DFT results

| Formula | Space group | Case | measured | Functional | K_0 [GPa] |
|---|---|---|---|---|---|
| Hf₄NbS₈Te₂ | P3m1 | - | - | rVV10 | 38 |
| TaNb₂Si₂ (tantalum niobium silicide) | P4/mbm | - | - | MACE-MPA-0 (machine-learned potential) | 230 |
| RbYbBr3 | Pm-3m | - | - | MACE-MPA-0 (machine-learned potential) | 22 |
| C₅H₅Br₃GaN | P2₁/c | - | - | rVV10 | 11 |
| W2CrMn | Fm-3m | - | - | SOGGA11 | 257 |
| RuNi₃ intermetallic | Pm3̄m | using the RuPd₃ cell parameters | - | PBEsol | 56 |
| Na₄HClBr₂ | P2/m | - | - | PBEsol | 22 |
| Ba2SrCdTe4 | Imma | Imma order with 62% unlike pairs | - | PET-OMat-S (machine-learned potential) | 30 |
| Ba₃Sr₃Pb₂SiGe₃ | C2 | - | - | PBEsol | 34 |
| Nb3V5Ni | Imm2 | - | - | PET-OMat-S (machine-learned potential) | 175 |
| Sc₂Co₃Si (scandium cobalt silicide) | P6₃/mmc | - | - | r²SCAN | 168 |
| In2Ga2NSb3 | R-3m | - | - | r²SCAN | 71 |
| Mn₄PdPt intermetallic | Amm2 | - | - | MACE-MPA-0 (machine-learned potential) | 90 |
| Tl₂SbBi | P4̄m2 | - | - | PET-OMAD-S (machine-learned potential) | 33 |
| NaCdPbSb | F-43m | - | - | vdW-DF3-opt2 | 34 |
| Ag₂InAlSSe₃ | P1 | - | - | PET-OMAD-S (machine-learned potential) | 53 |
| VNb₃Mo₃Al intermetallic | R3 | - | - | MACE-MPA-0 (machine-learned potential) | 187 |
| TiNbCo₆ intermetallic | Fm3̄m | - | - | PET-OMat-S (machine-learned potential) | 200 |
| Ti₂MoSi₂ (titanium molybdenum silicide) | P4/mbm | - | - | PET-OMat-S (machine-learned potential) | 172 |
| Li₂CdSiS₂Se₂ | C2 | - | - | HSE06 | 42 |
| ScOF | R3̄m | - | - | PBEsol | 156 |
| Ti₂HfC (titanium hafnium carbide) | P6₃/mmc | - | - | r²SCAN | 139 |
| TiN | P-6m2 | on the lattice of MoN | unstrained TiN (Fm-3m): bulk modulus = 292 GPa | r²SCAN | 236 |
| Ru₂SiGe | P2₁ | - | - | PET-OMat-S (machine-learned potential) | 179 |